Calculated properties

According to r2SCAN+rVV10, (10-10)-oriented β-Si3N4 whose initially bare surface has lost 2 N and gained 3 O at each of 4.5 sites per nm² (1.32 nm² cell) (remark: a rebuilt layer, which a real surface needn't reach; the slab may be too thin) has a modification-induced vacuum level shift, measured against the potential deep inside the slab of -0.83 eV. According to HSE06//r2SCAN+rVV10, HF-treated amorphous HfO2 (bare before treatment, 7.5 HF/nm² adsorbed) (1.20 nm² cell) (remark: a rebuilt layer, which a real surface needn't reach; one patch of a glass that a learned potential made) has a modification-induced vacuum level shift, measured against the potential deep inside the slab of 0.46 eV. At the r2SCAN+rVV10 level, Si(110), with one H on each top Si atom, after replacing 2.4 H per nm² by F (1.25 nm² cell) (remark: this method missed its lab check on level shifts) shows a modification-induced vacuum level shift, measured against the potential deep inside the slab of 0.42 eV.